Calculated properties

When the Al-for-Si substitution in layer 1 of wide a-Ti<sub>0.50</sub>Si<sub>0.50</sub>/Si interface sample 6 (site 5, NN: 1 Ti + 4 Si) is calculated with r2SCAN (our DFT code, on VASP's structure), the segregation energy relative to the bulk is -1.14 eV and the ΔΦ<sub>Bn</sub> is 0.0677 eV.

When the insertion of GaBr into H3Sn-SnH3 is calculated with MP2 (Psi4), the ΔE‡ for insertion is 102.62 kJ mol⁻¹, the ΔE<sub>r</sub> is -34.83 kJ mol⁻¹ and the singlet-triplet energy difference of the attacking reactant is 335.18 kJ mol⁻¹.

When the tantalum (110) surface with adsorbed O atoms is calculated with BEEF-vdW (Quantum ESPRESSO, free layers: 2, layers: 4), the adsorption energy E<sub>ads</sub> of O at 1/4 monolayer is -4.83 eV and the work function at 1/4 ML relative to the clean surface is -0.23 eV.

We ran a tunnelling model on HSE06+SOC on the B-for-Si substitution at plane 4, site 1 (4-fold coordinated by Si) in a-Ti<sub>0.50</sub>Si<sub>0.50</sub>-on-Si contact sample 6 and found that its log10 of the specific contact resistivity in Ω·cm² is -9.21.

When Ge migration along O-Si⁴⁺-Se (Se substituting for O) at the Si(110)/SiO<sub>2</sub> interface (model D, site 12, Si-O-Si angles 128° and 127°) is calculated with r2SCAN (CP2K, relaxed), the formation energy referenced to the atom in crystalline Si is 3.54 eV and the energy change ΔE of the diffusion jump is -0.592 eV.

We ran HSE06 hybrid DFT on the Si⁰–Si¹⁺–O diffusion pathway of atomic oxygen for entry 16 (2.34 Å Si–Si bond, 139° Si–O–Si angle) in model A of the interface between (001)-oriented silicon and SiO<sub>2</sub> and found that its formation energy referenced to the atom in crystalline Si is -0.373 eV and its energy change ΔE of the diffusion jump is 4.46 eV.

When the B-for-Ge substitution at plane 3, site 3 (2 Ge + 2 Si coordination) in a-Ti<sub>0.50</sub>(Si,Ge)0.50-on-Si<sub>0.5</sub>Ge<sub>0.5</sub> contact sample 1 is calculated with r2SCAN (VASP, relaxed), the segregation energy relative to the bulk is -0.357 eV, the ΔΦ<sub>Bn</sub> is 0.608 eV and the ΔV on dopant incorporation is -11.8 Å^3.

We ran HSE06+SOC on In for Ge in plane 4 (site 3, with 1 Ge and 3 Si as neighbours) at a contact of amorphous Ti0.50(Si,Ge)0.50 on Si0.5Ge0.5, sample 4 and found that its segregation energy relative to the bulk is -0.425 eV and its ΔΦ<sub>Bn</sub> is 0.528 eV.

We ran r2SCAN (our DFT code, on a learned potential's structure) on a Σ19(331) grain boundary in Rh with N at interstitial site 1 and found that its specific grain boundary resistance is 0.6592 fΩ m².

We ran a tunnelling model on r2SCAN (VASP, unrelaxed) on gallium replacing silicon at site 1 (surrounded by 2 Ge and 2 Si) in atomic layer 4 of sample 3 of an amorphous Ti<sub>0.33</sub>(Si,Ge)0.67 contact on Si<sub>0.5</sub>Ge<sub>0.5</sub> and found that its log10 of the specific contact resistivity in Ω·cm² is -9.42.

When Sb for Si in plane 4 (site 1, with 4 Si as neighbours) at a contact of amorphous Ti0.50Si0.50 on Si, sample 14 is calculated with r2SCAN (VASP, relaxed, spin orbit: False), the segregation energy relative to the bulk is -0.338 eV, the ΔΦ<sub>Bn</sub> is -0.437 eV and the ΔV on dopant incorporation is 9.13 Å^3.

When wide sample 9 of the contact of amorphous Ti<sub>0.50</sub>(Si,Ge)0.50 on Si<sub>0.5</sub>Ge<sub>0.5</sub> with Ge replaced by C at plane 2, site 5 (3 Ge and 1 Si neighbours) is calculated with HSE06+SOC, the segregation energy relative to the bulk is 0.27 eV and the ΔΦ<sub>Bn</sub> is 0.0221 eV.

When Zr hopping along Si⁰-Si³⁺-O at a Si(001)/SiO2 interface, model B (entry 5: Si-Si 2.34 Å, Si-O-Si 137°) at -1.5% strain is calculated with PET-MAD (a learned potential), the energy change ΔE of the diffusion jump is -0.654 eV and the E<sub>m</sub> is 0.202 eV.

We ran PET-MAD (a learned potential) on a (10-11) ruthenium grain boundary with one O atom in interstitial void 2 and one substituted on the tightly packed Ru site per 2-fold supercell and found that its GB segregation energy E<sub>seg</sub> per defect is -0.726 eV, its γ<sub>GB</sub> is -0.484 J m⁻² and its excess volume per unit area is 0.661 Å.

When a Σ11(113) grain boundary in Cu with substitutional S at the loose site in a 3-fold supercell is calculated with PET-MAD (a learned potential), the GB segregation energy E<sub>seg</sub> per defect is -0.188 eV and the excess volume per unit area is 0.584 Å.

When the Si diffusion step along the Si(I)-O-Si(IV) bridge at the Si(110)-SiO<sub>2</sub> boundary (structure A, across 8, 135° Si-O-Si angle) is calculated with PET-MAD (a learned potential), the energy change ΔE of the diffusion jump is 1.58 eV and the E<sub>m</sub> is 1.83 eV.

When the pathway for SnH<sub>2</sub> insertion into the H<sub>3</sub>C-SnH<sub>3</sub> bond is calculated with OrbMol (a learned potential, on PBE0 structures), the ΔE‡ for insertion is 40.75 kJ mol⁻¹ and the ΔE<sub>r</sub> is -35.49 kJ mol⁻¹.

When a Σ9(221) grain boundary in Cu with C in hole 1 and C in hole 3 and O for its roomy atom and S for its tight atom is calculated with r2SCAN meta-GGA, the GB segregation energy E<sub>seg</sub> per defect is -0.636 eV, the γ<sub>GB</sub> is -1.26 J m⁻², the excess volume per unit area is 2.32 Å and the specific grain boundary resistance is 1.811 fΩ m².

We ran r2SCAN (VASP, relaxed, spin orbit: False) on a-Ti<sub>0.50</sub>Si<sub>0.50</sub>/Si contact sample #17 with Si-site Sn in the film (site #11, neighbors 7 × Ti, 2 × Si) and found that its segregation energy relative to the bulk is 1.07 eV, its ΔΦ<sub>Bn</sub> is 0.022 eV and its ΔV on dopant incorporation is 7.01 Å^3.

When an atom of arsenic inserted among 2 Ti and 6 Si neighbours in a void of the amorphous Ti<sub>0.50</sub>Si<sub>0.50</sub> contact film on Si (sample no. 6, site no. 3) is calculated with a tunnelling model on r2SCAN (VASP, relaxed), the log10 of the specific contact resistivity in Ω·cm² is -9.29.

We ran r2SCAN (VASP, relaxed) on the In-for-Si substitution at plane 2, site 2 (4-fold coordinated by Si) in a-Ti<sub>0.33</sub>Si<sub>0.67</sub>-on-Si contact sample 4 and found that its segregation energy relative to the bulk is -0.688 eV, its ΔΦ<sub>Bn</sub> is 0.291 eV and its ΔV on dopant incorporation is 5.19 Å^3.

When the rhodium (111) surface with adsorbed O atoms is calculated with BEEF-vdW (Quantum ESPRESSO, free layers: 2, k points: 12, layers: 4), the adsorption energy E<sub>ads</sub> of O at 1/4 monolayer is -1.80 eV, the work function at 1/4 ML relative to the clean surface is 0.65 eV and the perpendicular stretch frequency ν<sub>⊥</sub> of O adatoms at 1/4 ML is 456 cm^-1.

We ran PET-MAD (a learned potential) on a single Sb hop via Si⁰-Si²⁺-O (Si(001)/SiO<sub>2</sub> interface, model A, entry no. 34, r(Si-Si) = 2.38 Å, θ(Si-O-Si) = 142°, strain ε = +3.0%) and found that its energy change ΔE of the diffusion jump is -0.350 eV and its E<sub>m</sub> is 0.409 eV.

When a Ru (11-22) grain boundary with S at interstitial site 1 and C at interstitial site 2 is calculated with PET-MAD (a learned potential), the GB segregation energy E<sub>seg</sub> per defect is -0.511 eV, the γ<sub>GB</sub> is -0.155 J m⁻² and the excess volume per unit area is 0.918 Å.

When O adsorbed on a Cu/Pt/Cu(111) sandwich structure strained by +9% is calculated with the mean of r2SCAN and BEEF-vdW, the adsorption energy E<sub>ads</sub> of O at 1/4 monolayer is -2.14 eV, the O adsorption energy (θ = 1/4 → 1/2 ML) is -1.07 eV, the adsorption energy of oxygen on increasing the coverage from 1/2 to 1 ML is 0.329 eV, the work function at 1/4 ML relative to the clean surface is 0.88 eV, the perpendicular stretch frequency ν<sub>⊥</sub> of O adatoms at 1/4 ML is 405 cm^-1 and the ΔE<sub>swap</sub> of the top two layers with O adsorbed is 0.52 eV atom⁻¹.

We ran r2SCAN (our DFT code, on a learned potential's structure) on the Ru (10-14) GB with a vacancy at the compressed site and found that its specific grain boundary resistance is 0.6129 fΩ m².

We ran r2SCAN (our DFT code, unrelaxed, k points: 4) on arsenic replacing silicon at site 1 (surrounded by 2 Ge and 2 Si) in atomic layer 1 of sample 12 of an amorphous Ti<sub>0.50</sub>(Si,Ge)0.50 contact on Si<sub>0.5</sub>Ge<sub>0.5</sub> and found that its segregation energy relative to the bulk is -0.995 eV and its ΔΦ<sub>Bn</sub> is -0.441 eV.

When sample 3 of the Si<sub>0.5</sub>Ge<sub>0.5</sub>/amorphous Ti<sub>0.50</sub>(Si,Ge)0.50 junction with Sb in place of Si at site 1 of plane 2 (coordination shell: 4 Si) is calculated with r2SCAN (VASP, relaxed), the segregation energy relative to the bulk is -1.01 eV, the ΔΦ<sub>Bn</sub> is -0.194 eV and the ΔV on dopant incorporation is 11.6 Å^3.

When the silicon diffusion step around site 19 (Si–O–Si = 144° and 155°) of (001)Si/SiO<sub>2</sub> interface model A, following CH<sub>2</sub>–Si(IV)–O with CH<sub>2</sub> on one O site is calculated with HSE06 hybrid DFT, the formation energy referenced to the atom in crystalline Si is 3.37 eV and the energy change ΔE of the diffusion jump is 0.760 eV.

We ran PET-MAD (a learned potential) on oxygen adsorbed on V(110) strained by -3% and found that its adsorption energy E<sub>ads</sub> of O at 1/4 monolayer is -6.42 eV, its O adsorption energy (θ = 1/4 → 1/2 ML) is -5.48 eV, its adsorption energy of oxygen on increasing the coverage from 1/2 to 1 ML is -4.36 eV and its perpendicular stretch frequency ν<sub>⊥</sub> of O adatoms at 1/4 ML is 548 cm^-1.

When a Σ5(210) grain boundary in Ir with substitutional F at the loose site is calculated with PET-MAD (a learned potential), the GB segregation energy E<sub>seg</sub> per defect is -1.45 eV and the excess volume per unit area is 0.855 Å.

When O adsorbed on a Sc/Al/Sc(0001) sandwich structure strained by -2.5% is calculated with PET-MAD (a learned potential), the adsorption energy E<sub>ads</sub> of O at 1/4 monolayer is -7.75 eV, the O adsorption energy (θ = 1/4 → 1/2 ML) is -7.30 eV, the adsorption energy of oxygen on increasing the coverage from 1/2 to 1 ML is -7.36 eV and the perpendicular stretch frequency ν<sub>⊥</sub> of O adatoms at 1/4 ML is 407 cm^-1.